PBEsol run on Mo3Si (space group Pm-3n), randomly placed interstitial O atoms, 3.1 per 100 lattice sites (remark: the interstitials may not be on their most stable site) finished: minimum interatomic distance r_min for O-O pairs = 2.39 Å, shortest O–Si distance = 1.67 Å, shortest O–Mo distance = 2.00 Å, minimum interatomic distance r_min for Si-Si pairs = 3.70 Å, shortest Si–Mo distance = 2.44 Å, minimum interatomic distance r_min for Mo-Mo pairs = 2.30 Å